DFT results

With r²SCAN+rVV10, we obtain for a surface Cu atom (bonded to 9 Cu, and to Al of the adsorbate; 0.1 Å above the adsorbate-free surface's top heavy atom) beside the adsorbed product of the step AlMe2(OiPr) → AlMe(OiPr)* + Me* on clean Cu(111) (adsorbed at a surface density of 1.14 × 10¹⁴ per cm²) (remark: the product may have lower forms) a lower end of the Cu–Cu bond-length range of 2.48 Å, a maximum bond distance r_max(Cu–Cu) of 2.56 Å and a bond length between surface Cu and adsorbate Al of 2.92 Å.